Computed values

According to DFT (PBE), ZrSi3O8 in #143 (+1.6% strain applied along the [0001] axis) has a strain-induced change in total energy of 1.931 meV per atom and a uniaxial stress σ (positive in tension) of 2.142 GPa.
At the GFN1-xTB (tight binding) level, InGa5As5Sb in P3m1 (-1.2% biaxial strain in the (0001) plane) shows a strain-induced change in total energy of 2.702 meV per atom and a mean in-plane stress (negative in compression) of -1.482 GPa.